First-principles data

Task: estimate the DFT-r2SCAN result for the (111) surface of In8IrO8 (Fm-3m) (top layer 3 O, then 4 In).
Answer: mean in-plane tensile surface stress 1.5 N/m

Q: What does DFT-r2SCAN give for the (001) surface of NiPt3 (Cmmm) (top layer half a layer of NiPt, then 2 Pt)?
A: The mean in-plane tensile surface stress is 2.6 N/m.

Q: What does DFT-r2SCAN give for the (101) surface of YFe2Ge2 (I4/mmm) (top layer half a layer of Y, then Fe)?
A: The mean in-plane tensile surface stress is -0.2 N/m.

Q: What does DFT-r2SCAN give for the (103) surface of tetragonal BaNi2As2 (top layer Ni, then As)?
A: The mean in-plane tensile surface stress is 0.2 N/m.

Q: What does DFT-r2SCAN give for the (001) surface of CeCo4B4-type YRh4B4 (top layer half a layer of Y, then Rh2B2)?
A: The mean in-plane tensile surface stress is 2.0 N/m.

Task: estimate the r²SCAN+rVV10 result for the (101) surface of Ge5Te4Se (C2/m) (top layer Ge5Te4Se, then Ge5Te4Se).
Answer: mean in-plane tensile surface stress -0.9 N/m

Task: estimate the DFT-r2SCAN result for the (010) surface of Ti5NbO12 (C2/m) (ending in 3 O over Ti5NbO6).
Answer: mean in-plane tensile surface stress 2.0 N/m

Task: estimate the DFT-r2SCAN result for the (10-1) surface of Ca5AgO6 (C2/m) (top layer O, then Ca5AgO4).
Answer: mean in-plane tensile surface stress 1.9 N/m